With B3LYP-D4/C-PCM with 12 explicit outer waters, we obtain for [Pt(C6H5N3)(H2O)3]²⁺(aq) (square planar, singlet, ligand bound by 1 ring N, protonated at ring N; ligand, in any protonation state: benzotriazole) an average Pt–N bond distance to the ligand ring of 1.985 Å, a mean Pt–O(water) bond distance of 2.048 Å, a number of hydrogen bonds accepted from the solute by outer-shell water molecules of 7 and a total number of HBs accepted from the outer solvating waters of 2.